{"formula": "titanium tungsten niobium oxide glass (Ti0.66W0.22Nb0.12O2.28)", "xc": "r2SCAN+rVV10", "remark": "a learned potential made the glass", "vibrational specific heat (harmonic, T = 100 K) [J/g·K]": 0.195, "vibrational specific heat (harmonic, T = 150 K) [J/g·K]": 0.302, "vibrational specific heat (harmonic, T = 200 K) [J/g·K]": 0.386, "vibrational specific heat (harmonic, T = 250 K) [J/g·K]": 0.449, "vibrational specific heat (harmonic, T = 300 K) [J/g·K]": 0.497, "vibrational specific heat (harmonic, T = 400 K) [J/g·K]": 0.560}
{"formula": "amorphous Al63Si22B15 oxide", "xc": "r2SCAN+rVV10", "remark": "a learned potential made the glass", "material density [g/cm^3]": 2.730, "Young modulus [GPa]": 104.764, "cation coordination number (mean)": 4.143, "average bond length [Å]": 1.717, "formation energy E_f [eV/atom]": -3.023}